crystal  system  method  remark  initial-state Ga 1s binding energy relative to the average for gallium in the defect-free film [eV]  initial-state contribution to the Ga 1s binding energy shift, referenced to the same atom with no defect present [eV]
a-In–Ga–Zn–O with cation ratio In:Ga:Zn = 1:1:2  Ga atom (bonded to 4 O; 3.34 Å from the defect) (the higher in shift of 2 such) at an O vacancy (charge +2; the missing O was bonded to 2 In and 1 Ga; nearest metals In at 2.3 Å, In at 2.3 Å, Ga at 3.2 Å, Ga at 3.3 Å and Ga at 3.3 Å)  r2SCAN meta-GGA  not checked against measurements; a learned potential made the glass; includes a lasting rearrangement of the glass; without the cell's charged background, about 0.2 eV higher per unit of positive charge; with the core hole its sign may differ  0.49  0.47
amorphous indium gallium oxide with an atomic In:Ga ratio of 1:5  Ga atom (bonded to 4 O; 3.88 Å from the defect) at an O vacancy (charge +2; the missing O was bonded to 3 Ga; nearest metals Ga at 1.8 Å, Ga at 2.3 Å, Ga at 2.4 Å, Ga at 2.5 Å and In at 3.5 Å)  r2SCAN meta-GGA  not checked against measurements; a learned potential made the glass; without the cell's charged background, about 0.2 eV higher per unit of positive charge; with the core hole its sign may differ  0.21  0.23